PBE predicts that B4AlSb3As2 (space group Imm2) has a ΔH_mix relative to B₄AlSb₅ (Cm) and B₄AlAs₅ (Cm) of 30.84 meV/atom.